1. dissociation of adsorbed Al(CH3)Br2 into adsorbed Al(CH3)Br and Br on Mo(110): harmonic transition-state theory on RPBE//rev-vdW-DF2 (remark: a bond is so stretched that an adsorbate may be little more than its pieces; no saddle, as the path falls straight to the products; a reactant or product has no intact minimum; further bonds break past the saddle) log10 of the reverse rate coefficient in s⁻¹ per surface site at 300 °C, for unit coverages of the reacting species 5.4